Computed values

- MnSi$_4$ [Im$\bar{3}$m]: PBEsol net spin moment 0.20 μB per atom
- HfNiPtPd [Pmmm], on the lattice of HfRhPtPd: r²SCAN net spin moment 0.00 μB per atom
- MnIn [P6/mmm], +1% uniaxial strain along [11-20]: optB86b-vdW net spin moment 1.55 μB per atom
- Pb$_2$Fe$_2$OS$_2$F$_2$ [I4/mmm], -3% biaxial strain in the (001) plane: r2SCAN+rVV10 net spin moment 0.89 μB per atom
- Hf$_4$WCr [P4/mmm]: PBEsol net spin moment 0.15 μB per atom
- Nb3Co2Ga3 [P-62m]: HSE06 net spin moment 0.29 μB per atom
- Co$_2$Ir [P$\bar{6}$m2]: PBEsol (remark: not the ground state) net spin moment 1.06 μB per atom
- SnFe$_3$Ge$_2$ [P6/mmm], -1.5% uniaxial strain along [11-20], other dimensions held: PBEsol net spin moment 0.56 μB per atom
- Ta2Mn2Ir3Rh [Fmmm]: HLE17 net spin moment 0.95 μB per atom
- Rb$_2$MnF$_4$ [I4/mmm]: r2SCAN+rVV10 (remark: not the ground state) net spin moment 0.71 μB per atom
- Ba$_2$RuTlO$_6$ [Fm$\bar{3}$m]: WC (remark: not the ground state) net spin moment 0.30 μB per atom
- Ni$_6$SiGa [P4/mmm]: HSE06 net spin moment 0.37 μB per atom
- BaNi$_3$O$_4$ [Cmmm]: PBEsol+SOC net spin moment 0.25 μB per atom
- FeNi$_2$MgN [P4/mmm]: LDA net spin moment 0.29 μB per atom
- NbV3Pd8 [C2/m], on the lattice of Ta3NbPd8: PBEsol (remark: doubtful) net spin moment 0.05 μB per atom
- D022 VPd3 [I4/mmm], -1% biaxial strain in the (001) plane: HISS net spin moment 0.68 μB per atom